formula & symmetry & system & functional & remark & log10 of the diffusion coefficient in m²/s at 100 °C & log10 of the diffusion coefficient in m²/s at 400 °C & log10 of the diffusion coefficient in m²/s at 800 °C & activation energy for diffusion from the Arrhenius slope at 400 °C [eV] & log10 of the diffusion pre-exponential factor D$_{0}$ (m²/s) at 400 °C \\
\hline
cubic CoSi (cobalt silicide) & P2$_{1}$3 & diffusion of interstitial phosphorus, host Si pushed off its site and replaced by P in the relaxed initial state & r2SCAN + harmonic transition-state theory & not checked against measurements; the barrier for three-dimensional diffusion is at rougher settings; one hop wasn't confirmed by a DFT saddle, so a barrier may be higher; most of the impurity would be trapped at vacancies, so a measured diffusivity would be lower; reaching this path from the most stable site may cost more & -18.3 & -13.3 & -11.0 & 0.83 & -7.0 \\